Calculated properties

Cd1 Np1 O6 Sr2 (space group P21/c); r²SCAN+U; maximum local spin magnetic moment μ_spin within a sphere 1.05 Bohr magnetons; avg. spin splitting (VBM − 1 eV to VBM) 0.015 eV; average spin splitting within 1 eV above the conduction band minimum 0.007 eV; energy of the lowest competing magnetic order relative to the lowest altermagnetic order -0.1 meV per magnetic atom
Cd3 Er1 (space group Cmcm); r2SCAN meta-GGA; L* value 81; CIELAB a* 0.00; CIELAB b* 4; C* 4
Ag5 B1 S4 (space group Pmmn); r2SCAN meta-GGA; reflectance at 450 nm 32 %; reflectance at 550 nm 31 %; reflectance at 633 nm 28 %; reflectance at 650 nm 28 %
ZrPdIn (space group P63/mmc); r2SCAN meta-GGA; spectral extent of optical hyperbolicity 0.00 eV; mean imaginary dielectric constant ε₂ due to interband transitions at wavelengths of 800 to 2500 nm 29